{"compound": "CdTiCl6", "space_group": "R-3, no. 148", "method": "PET-OMat-S (machine-learned potential)", "polycrystalline shear modulus in the Voigt-Reuss-Hill approximation [GPa]": 13.07, "Young's modulus (Voigt–Reuss–Hill average) [GPa]": 32.00, "C11 [GPa]": 32.17, "C12 [GPa]": 6.12, "C13 [GPa]": 14.36, "C33 [GPa]": 47.67}